When the Hᵢ defect in cubic yttria (charge -1, atom: Y with 6 O at 2.24 to 2.39 Å and 1 H at 2.31 Å, 2.3 Å from the defect) is calculated with HSE06 ΔSCF on r2SCAN geometries (remark: such values missed their lab check, which had only other elements), the yttrium 3d core-electron binding energy minus its value at the same site in the defect-free lattice is -0.33 eV and the Y 3d core-level binding energy shift relative to the average over Y sites in the perfect crystal is -0.36 eV.